First-principles data

When Al2 Ba3 O8 Sc1 (space group C2/m) is calculated with DFT-r2SCAN, the elastic tensor component C46 is -6.2 GPa.